Task: estimate the WC result for α-quartz GeO2 (ε_[1-100] = +1.5%, uniaxial).
Answer: energy relative to the unstrained structure 0.384 meV/atom and uniaxial stress (+ tensile, − compressive) 0.603 GPa